Simulation summary

rutile GeO2 (P4_2/mnm), mercury at the germanium position (Hg_Ge), charge 0, spin 1, about D2h symmetry, nucleus: Ge with 6 O at 1.84 to 1.93 Å, 2.95 Å from the atom with the most spin, mean of 2 alike / HSE06 / C_Q(⁷³Ge) -28.0 MHz / nuclear quadrupole coupling asymmetry η 0.30 / site spin magnetisation (Voronoi-cell integration) -0.003 electrons / s contribution to the site's PAW-sphere spin magnetisation -0.004 electrons / p-projected spin magnetization within the atom's PAW sphere -0.003 electrons / d-orbital spin population in the atom's PAW sphere 0.001 electrons